Task: estimate the r²SCAN+rVV10 result for a cubic PbS (100)/rhombohedral LaCuO2 (01-12) stack.
Answer: work of separation W_sep 0.586 J/m^2, d_min (film–substrate) 2.43 Å and interface dipole 0.312 eV